| Compound | System | Method | Remark | Result |
|---|---|---|---|---|
| non-crystalline InGaZnO₄ formed by cooling at 3 kelvin per picosecond | O atom (bonded to 1 In, 1 Ga and 2 Zn; 3.82 Å from the defect) at interstitial H (charge -1; as H on metal; nearest metals Ga at 1.6 Å, Zn at 1.8 Å, Zn at 2.5 Å, Ga at 2.6 Å and Zn at 2.7 Å) | HSE06 on r²SCAN geometries | such values missed their lab check; a learned potential made the glass; usually not the lowest form at this charge | C_Q(¹⁷O) 3.10 MHz |
| amorphous ternary oxide containing indium and gallium in a mole ratio of 3 to 1 | O atom (bonded to 4 In at 2.14 to 2.28 Å), pristine, quenched model 3 | r2SCAN | such values missed their lab check; a learned potential made the glass; the sign means little, as η is near 1 | C_Q(¹⁷O) 1.51 MHz; η (EFG) 0.97 |
| amorphous In-Ga-Zn-O (In:Ga:Zn = 2:1:2) | O atom (bonded to 2 Ga and 1 Zn; 3.21 Å from the defect) at an O vacancy (charge 0; the missing O was bonded to 1 In, 1 Ga and 2 Zn; nearest metals Zn at 1.6 Å, Ga at 1.8 Å, Zn at 1.8 Å, In at 2.9 Å and Zn at 3.4 Å) | LAK on r²SCAN geometries | such values missed their lab check; a learned potential made the glass | C_Q(¹⁷O) 5.31 MHz |
| amorphous In-Ga-Zn-O (In:Ga:Zn = 2:3:1) | O atom (bonded to 2 In and 1 Ga at 1.87 to 2.14 Å), pristine, quenched model 2 | r²SCAN with semicore states | such values missed their lab check; a learned potential made the glass | C_Q(¹⁷O) -4.16 MHz |
| amorphous ternary oxide containing gallium and zinc in a mole ratio of 5 to 1 | O atom (bonded to 3 Ga; 2.93 Å from the defect) at an O vacancy (charge 0; the missing O was bonded to 2 Ga and 1 Zn; nearest metals Ga at 1.6 Å, Ga at 1.8 Å, Zn at 2.5 Å, Ga at 3.0 Å and Ga at 3.3 Å) | r2SCAN | such values missed their lab check; a learned potential made the glass | C_Q(¹⁷O) 6.16 MHz; η (EFG) 0.46 |
| amorphous In-Ga-Zn-O (In:Ga:Zn = 1:2:1) | O atom (bonded to 1 In and 2 Zn; 2.71 Å from the defect) at an O vacancy holding two H (charge +2; as one H on metal and a hydroxyl; the missing O was bonded to 1 Ga and 3 Zn; nearest metals Zn at 1.8 Å, Zn at 1.9 Å, Zn at 2.1 Å, Ga at 2.4 Å and In at 3.4 Å) | LAK on r²SCAN geometries | such values missed their lab check; a learned potential made the glass | C_Q(¹⁷O) 3.97 MHz |
| amorphous Ga-Zn oxide (Ga:Zn = 1:1) | O atom (bonded to 2 Ga and 1 Zn; to 1 Ga and 2 Zn without the defect; 3.46 Å from the defect) at an O vacancy (charge +2; the missing O was bonded to 1 Ga and 3 Zn; nearest metals Ga at 2.5 Å, Zn at 2.6 Å, Zn at 2.7 Å, Zn at 2.8 Å and Ga at 3.6 Å) | HSE06 on r²SCAN geometries | such values missed their lab check; a learned potential made the glass; includes a lasting rearrangement of the glass | C_Q(¹⁷O) -4.94 MHz |
| amorphous ternary oxide containing indium and zinc in a mole ratio of 5 to 1 | O atom (bonded to 3 In and 1 Zn; to 3 In without the defect; 2.42 Å from the defect) at an O vacancy (charge +2; the missing O was bonded to 2 In and 1 Zn; nearest metals In at 1.9 Å, Zn at 2.0 Å, In at 2.2 Å, In at 3.0 Å and In at 3.2 Å) | r2SCAN | such values missed their lab check; a learned potential made the glass; the structure isn't a minimum in HSE06 | C_Q(¹⁷O) -2.52 MHz; η (EFG) 0.50 |